First-principles data

| formula | symmetry | system | method | result |
|---|---|---|---|---|
| SiGe | P-6m2 | -0.75% equibiaxial strain in (10-10) | DFT-r2SCAN | orientationally averaged effective hole mass (harmonic average) 0.197 m_e; ΔE vs. the undeformed cell 1.652 meV per atom; mean in-plane stress (negative in compression) -1.544 GPa |
| Y3Ca3As2PS3 | Cm | - | r2SCAN+D3(BJ) | orientationally averaged effective hole mass (harmonic average) 0.423 m_e |